First-principles data

When C at the coincidence interface of Mo(110) with two sheets of graphene (one solute atom per 1.12 nm², matched at 16:22 surface cells, rotated by 6.2°, graphene strained by -0.1% and -2.6%) is calculated with RPBE+D4 (remark: the same calculation in r2SCAN missed its lab check; an idealized interface, with no sites tried inside the graphene; its dispersion energy is unsure; its electronic state is unsure), the Rice-Wang strengthening energy per solute atom (positive = strengthening, negative = embrittling), solute remaining on the Mo surface is 0.00 eV.